According to r²SCAN, Mo1 N1 Ta1 (P4/nmm, tetragonal) (after r2SCAN structural relaxation) (remark: the lattice has imaginary phonons at 295 K in one or more functionals) has a ⟨vF⟩ of 8.17 ×10⁵ m/s.

According to r2SCAN + T-matrix and Boltzmann transport, Cu on Al's site in zinc-blende AlP (F-43m) (charge -2, no free-carrier scattering, 1e20 defects/cm³, 300 K, relaxation-time approximation) (remark: this method missed its lab check on dopants that give free carriers; the defect's scattering is probably a little low) has a frequency below which phonons carry 50% of the heat of 2.2 THz and a MFP at the 50% point of the phonon thermal conductivity accumulation function of 260 nm.

According to LAK on r2SCAN geometries, an In atom (bonded to 6 O at 2.11 to 2.33 Å) in amorphous multicomponent oxide with In, Ga and Zn cations in a mole ratio of 3:1:1 (undefected host, quenched structure no. 4) (remark: such values missed their lab check, which had only other elements; a learned potential made the glass) has a ¹¹⁵In NMR quadrupolar coupling parameter C_Q of -182 MHz.

At the r²SCAN level, sigma-5 (210)[001] symmetric tilt grain boundary in fcc Cu with N impurity (substitutional at a Cu site 1.1 Å from the GB plane, one solute per 0.86 nm²) (remark: this method missed its lab check) shows a ΔE_seg from a bulk Cu interstitial site (negative = attractive) of -0.36 eV.